First-principles data

PBEsol run on Mn2FeGe (F-43m), (110) surface, 8.0 Å film (remark: doubtful) finished: D(E) averaged from about 0.2 eV below to about 0.2 eV above EF = 1.026 states/eV per atom, degree of spin polarisation around EF = 8.38 %, largest local spin magnetic moment μ_spin = 2.735 μ_B
r2SCAN run on tetragonal intermetallic Ba5Mg4Ga (No. 123), (110) surface plane, film 8.8 angstroms in thickness finished: D(E) averaged from about 0.2 eV below to about 0.2 eV above EF = 1.024 states/eV per atom
r2SCAN run on rhombohedral yttrium selenide Y3Se2 (No. 167) finished: D(E) averaged from about 0.2 eV below to about 0.2 eV above EF = 0.760 states/eV per atom
BLYP run on monoclinic zirconium vanadium sulfide ZrVS4 (No. 7), (010) surface plane, film 12.0 angstroms in thickness finished: D(E) averaged from about 0.2 eV below to about 0.2 eV above EF = 0.307 states/eV per atom, degree of spin polarisation around EF = 99.43 %, largest local spin magnetic moment μ_spin = 1.504 μ_B
r2SCAN run on tetragonal lanthanum iron cobalt boride LaFeCoB2 (No. 119), (100) surface plane, film 5.4 angstroms in thickness finished: D(E) averaged from about 0.2 eV below to about 0.2 eV above EF = 0.671 states/eV per atom
r2SCAN+D3(BJ) run on monoclinic tantalum tungsten tin sulfide TaW2SnS8 (No. 8), 2D sheet, 2 layers thick finished: D(E) averaged from about 0.2 eV below to about 0.2 eV above EF = 0.294 states/eV per atom
PBEsol run on SrMnSi (P4/nmm), (100) surface, 3.9 Å film finished: D(E) averaged from about 0.2 eV below to about 0.2 eV above EF = 0.855 states/eV per atom, degree of spin polarisation around EF = -15.57 %, largest local spin magnetic moment μ_spin = 2.614 μ_B
LDA+SOC run on V2Se (P4/nmm), sheet, 1 layer finished: D(E) averaged from about 0.2 eV below to about 0.2 eV above EF = 0.861 states/eV per atom
LDA run on tetragonal nickel antimonide Ni3Sb (No. 139), (100) surface plane, film 7.3 angstroms in thickness finished: D(E) averaged from about 0.2 eV below to about 0.2 eV above EF = 1.373 states/eV per atom
r2SCAN+SOC run on WMo4Si3 (I4/mcm), (101) surface, 6.6 Å film finished: D(E) averaged from about 0.2 eV below to about 0.2 eV above EF = 0.756 states/eV per atom
BEEF-vdW run on rhombohedral intermetallic Mg4PdZn2 (No. 166), (0001) surface plane, film 21.6 angstroms in thickness finished: D(E) averaged from about 0.2 eV below to about 0.2 eV above EF = 0.369 states/eV per atom
HSE06 run on In2Sn5 (Immm) finished: D(E) averaged from about 0.2 eV below to about 0.2 eV above EF = 0.433 states/eV per atom